Calculated properties

crystal; space group; functional; volume per atom [Å³ per atom]
monoclinic ZrLuO₃F; #7; r2SCAN; 12
triclinic Cu₅LaSi; #2; r2SCAN; 16